Ru in P6_3/mmc, calcium on a ruthenium site at an I1-type (0001) stacking fault by DFT-r2SCAN (remark: not checked against measurements; the reference site may not be converged) -> ΔE_seg (site adjacent to the fault plane, nearest position, negative = segregation favored) -0.635 eV
Si3N4/GaN (polar faces), Si atom (bonded to 3 N at 1.65 to 1.72 Å and 1 Si at 2.26 Å; 2.1 Å from the defect's centre; 5.0 Å into the amorphous Si3N4 from the interface at the N face (000-1) of GaN) at an N vacancy (charge +1; 5.1 Å into the amorphous Si3N4 from the interface at the Ga face (0001) of GaN) in a stack by r2SCAN ΔSCF on HSE06 geometries (remark: atoms' shifts narrowly missed their lab check; one small model of the interface; includes a wider rearrangement of the stack; atoms move off their sites; the frozen core made Si's shifts 12% too large in test molecules) -> defect-induced shift in the Si 2p binding energy of the same atom -0.55 eV
bare Mo(110), N atom (in H3N2; bonded to H and N, and to 2 Mo of the surface) of the adsorbed product of the step N2H4 → NHNH2* + H* (N2H4 dissociates at a bond to H), coverage 0.89 per nm² by PBEsol ΔSCF on r2SCAN+rVV10 geometries (remark: not checked against measurements; the product may have lower forms) -> N 1s core-level shift relative to N bonded to 2 H and one N in gas-phase N2H4 after adding the work function of the adsorbate-free surface -1.86 eV
gaseous S(OH) by PBE0-D3(BJ) -> electric dipole moment 1.66 D, energy of the highest-lying occupied molecular orbital -6.82 eV, calculated HOMO/LUMO gap, ΔEH-L 3.31 eV, ZPE 35.1 kJ mol⁻¹, standard molar entropy S°_m(298 K) 240 J/(mol K), ω of the strongest IR band (harmonic) 3808 cm^-1
free-standing rutile (P42/mnm) TiO2(110) slab with 4 cation layers, 2×1 cell, with 2 × (O replaced by 2 F) on each face per 38 Å² cell by LDA on r2SCAN+rVV10 geometries (remark: not checked against measurements) -> surface formation energy (mean of both faces, relative to the crystal and free HF and H2O at 0 K) -0.43 J m⁻², E(products) − E(reactants) per O replaced by 2 F when the clean slab reacts with HF and liberates H2O -1.437 eV, magnitude of the vacuum-level step across the film 0.00 eV
underdense amorphous InGaZnO4 of density 5.53 g/cm³, Ga atom (neighbours O at 1.83, 1.83, 1.85 and 1.88 Å; nearest metal Zn at 3.06 Å; 3.59 Å from the defect) at interstitial H (charge 0; as H on metal; nearest metals Zn at 1.7 Å, Zn at 1.8 Å, Ga at 3.1 Å, Zn at 3.4 Å and Ga at 3.6 Å) by DFT-r2SCAN (remark: a learned potential made the glass; the structure isn't a minimum in HSE06; this method's Ga and In couplings were 30 to 70% too small in two measured radicals; the isotropic part lacks core polarization; this form is never the stable one in HSE06) -> isotropic hyperfine coupling a_iso of gallium-69 -49.4 MHz, ⁶⁹Ga principal hyperfine coupling (smallest in magnitude) -48.6 MHz, principal ⁶⁹Ga hyperfine coupling constant of intermediate magnitude -49.1 MHz, principal ⁶⁹Ga hyperfine coupling constant of largest magnitude -50.4 MHz
the aqueous oxidation of the Si-Si bond of Si(OSiH3)(SiH3)(OH)-SiH3 (a cluster model of silicon with oxygen) by peracetic acid, 3 further explicit waters, etchant at 1 mol/L, multistep oxidation by LC-ωPBE-D3(BJ)/SMD//B3LYP-D4 (remark: this method missed its lab check) -> Gibbs energy change ΔG for forming the prereaction complex from the separated reactants at 25 °C 20.5 kJ mol⁻¹, Gibbs free energy of the first transition state (Si-O bond formation and 3 H transfers) relative to the separated reactants at 25 °C 70.4 kJ mol⁻¹, Gibbs energy of the addition intermediate at 25 °C measured from the isolated reactants 50.1 kJ mol⁻¹, Gibbs free energy change from the free reactants to the second transition state (Si–O bond forms as the Si–Si and O–O bonds break, with 2 hydrogen transfers) at 25 °C 96.8 kJ mol⁻¹, ΔGPC relative to isolated reactants (T = 25 °C) -524.0 kJ mol⁻¹
reaction cyclo[C(CH3)CH2CH2CHCH]* → MeCpH* + H* on Ir(111), MeCpH: 1-methylcyclopentadiene by optB88-vdW//rev-vdW-DF2 (remark: the same calculation in rev-vdW-DF2 missed its lab check) -> Ea from the adsorbed reactant 0.39 eV